Task: estimate the CCSD(T)//ωB97X-D3(BJ) result for the dissociation of gaseous HfF4(C2H4) into HfF4 and C2H4 (remark: not checked against measurements).
Answer: bond dissociation energy at 0 K 0.32 eV

Q: What does CCSD(T)//ωB97X-D3(BJ) give for the gas-phase dissociation LaCl2(OtBu) → LaCl(OtBu) + Cl (remark: not checked against measurements)?
A: The bond dissociation energy at 0 K is 5.26 eV.

Q: What does B2GP-PLYP-D3(BJ)//ωB97X-D3(BJ) give for the gas-phase dissociation MgCp(NEt2) → MgCp + NEt2 (remark: not checked against measurements)?
A: The bond dissociation energy at 0 K is 3.04 eV.

Q: What does r2SCAN-D4//ωB97X-D3(BJ) give for the gas-phase dissociation GeCl3(hfac) → GeCl2(hfac) + Cl (hfac: hexafluoroacetylacetonato) (remark: not checked against measurements)?
A: The bond dissociation energy at 0 K is 2.79 eV.

Task: estimate the r2SCAN-D4//ωB97X-D3(BJ) result for the gas-phase dissociation Pt(CO)3(PMe3) → Pt(CO)3 + PMe3 (remark: not checked against measurements).
Answer: bond dissociation energy at 0 K 1.36 eV

Task: estimate the B2GP-PLYP-D3(BJ)//ωB97X-D3(BJ) result for the gas-phase dissociation Co(CO)(NO)(NMe3) → Co(NO)(NMe3) + CO (remark: not checked against measurements).
Answer: bond dissociation energy at 0 K 0.96 eV

Task: estimate the CCSD(T)//ωB97X-D3(BJ) result for the gas-phase dissociation TiCp(NH2)2 → Ti(NH2)2 + Cp (remark: not checked against measurements).
Answer: bond dissociation energy at 0 K 4.50 eV

Task: estimate the B2GP-PLYP-D3(BJ)//ωB97X-D3(BJ) result for the gas-phase dissociation Y(NMe2)2(OH) → Y(NMe2)(OH) + NMe2 (remark: not checked against measurements).
Answer: bond dissociation energy at 0 K 3.52 eV